Simulation summary

With PBE+D3, we obtain for ordered Sn<sub>0.5</sub>Si<sub>0.5</sub>O<sub>2</sub> in C222<sub>1</sub> a CBM effective mass of 0.55 m_0. With DFT (PBEsol), we obtain for ScTaO<sub>4</sub> (scandium tantalate) in I-4m2 (remark: doubtful) a CBM effective mass of 0.47 m_0. Calculations on ordered Ge<sub>1.5</sub>Sn<sub>1.5</sub>N<sub>4</sub> in P-6 with rev-vdW-DF2 yield a CBM effective mass of 0.16 m_0. Calculations on ordered Hf<sub>0.5</sub>Ti<sub>0.5</sub>Cl<sub>4</sub> in P2 with PBE+D3(BJ) (remark: doubtful) yield a CBM effective mass of 4.97 m_0. With PBE+D3, we obtain for K<sub>2</sub>PbO<sub>3</sub> (potassium plumbate) in Cmcm a CBM effective mass of 0.45 m_0. With PBE+D3(BJ), we obtain for a two-dimensional (2D) nanosheet of Sb<sub>2</sub>S<sub>3</sub> (antimony trisulfide) in R-3m (thickness of 2 layers) a CBM effective mass of 0.15 m_0. Calculations on Bi<sub>2</sub>MnSe<sub>2</sub>Te<sub>2</sub> in R-3m with LDA (VWN) (remark: doubtful: the gap is so narrow that the bands may be inverted) yield a CBM effective mass of 0.86 m_0. With DFT (PBE), we obtain for Al3PAs2 in Imm2 (remark: doubtful) a CBM effective mass of 0.33 m_0. With DFT (PBE), we obtain for SnZrN<sub>2</sub>Cl<sub>2</sub> in C2/m a CBM effective mass of 0.67 m_0. Calculations on BiSbSeTe<sub>2</sub> in R3m with PBE+D3(BJ) (remark: doubtful: the gap is so narrow that the bands may be inverted) yield a CBM effective mass of 0.16 m_0. Calculations on Ga<sub>2</sub>AlLi<sub>3</sub>S<sub>6</sub> in C2 with r2SCAN+D3(BJ)-ATM yield a CBM effective mass of 0.26 m_0. Calculations on HfZrGe2O8 in I-4 with DFT (PBEsol) yield a CBM effective mass of 0.77 m_0.